Compound & Space group & Case & Method & Result \\
\hline
Pt$_{4}$Sr$_{3}$Ge$_{2}$ & No. 12 & substitutional lanthanum on the strontium site (12-fold site), 1 out of 9 & mBEEF & density of states within about 0.4 eV of the Fermi level 0.409 states/eV per atom \\
VRuCoSi3 & R3m & Pt substituting for Ru, 1 in 4 & DFT (LDA) & density of states within about 0.4 eV of the Fermi level 0.630 states/eV per atom \\
(001) TaBa$_{2}$O$_{4}$ surface & No. 139 & 13.3 Å thick film & HISS & density of states within about 0.2 eV of the Fermi level 0.251 states/eV per atom \\
TaInO$_{4}$ & No. 109 & - & MVS & onset of strong absorption (10 per μm) 4.829 eV; reflectance at 589 nm 13.24 %; refractive index at 589 nm 2.144; extinction coefficient at 589 nm 0.000; refractive index at 193 nm 2.072; extinction coefficient at 193 nm 1.438 \\
(100) ordered Rb$_{0.5}$Li$_{0.5}$Cl surface & No. 63 & 10.2 Å thick film & HSEsol & electron affinity 1.34 eV \\
(11$\bar{2}$0) Zn$_{2}$Cu$_{2}$MgSr surface & No. 164 & 8.6 Å thick film & TM & work function 3.56 eV \\
Ge7Si4C3 & R3m & - & DFT-r2SCAN & lattice constant a 3.639 Å; lattice constant c 62.90 Å \\
Ir$_{3}$Co$_{3}$Nb$_{2}$ & No. 69 & - & DFT-r2SCAN & energy of formation -0.33 eV per atom \\
Ag$_{4}$Y$_{4}$TeSe$_{7}$ & No. 156 & - & MACE-MPA-0 (machine-learned potential) & energy of formation -1.17 eV per atom \\
Sn$_{2}$Ti$_{5}$ & No. 12 & substitutional niobium on the titanium site (site 1 of 3), 1 out of 20 & DFT-r2SCAN & density of states within about 0.4 eV of the Fermi level 1.035 states/eV per atom \\
Ba2GaSn6 & Fm-3m & Si substituting for Ga, 1 in 4 & DFT-r2SCAN & substitution energy 1.02 eV \\
In7Al28As12S2Sb21 & P1 & far pair & DFT-r2SCAN & shortest distance between the two S atoms 8.346 Å \\